DFT results

compound & space group & system & functional & remark & result \\
\hline
B19 TiPt & No. 51 & - & GGA-PBE & - & DOS within ~0.2 eV of E_F 0.977 states/eV per atom; mean Fermi velocity ⟨v_F⟩ 3.440 10⁵ m/s \\
ScGa2AlN4 & No. 8 & - & GGA-PBE & - & ΔH_f -0.71 eV atom⁻¹ \\
CdZnTe2 & R3m & neutral Te vacancy (next to 3 Cd and 1 Zn), 28-atom cell, from the pure elements & PBEsol+D3(BJ) & doubtful: it includes the strain energy of another functional's geometry & E_f 3.13 eV \\
LaNi2Ge2 & No. 139 & - & DFT-LDA & - & DOS within ~0.2 eV of E_F 0.795 states/eV per atom \\
thallium arsenic selenide & No. 160 & neutral As_Tl, relative to the pure elements, supercell of 28 atoms & SCAN & doubtful: it includes the strain energy of another functional's geometry & E_f 2.05 eV \\
InGa2As3(010) surface & No. 44 & 18.7 Å slab & GGA-PBE & - & electron affinity (EA) 4.41 eV \\
cotunnite-type calcium hydride(010) surface & No. 62 & 7.1 Å slab & RPBE & doubtful: it includes the strain energy of another functional's geometry & surface energy γ 0.51 J m⁻² \\
NaBiSSe(11-20) surface & No. 160 & 6.1 Å slab & HSE06@PBE & - & calculated bandgap energy 1.27 eV \\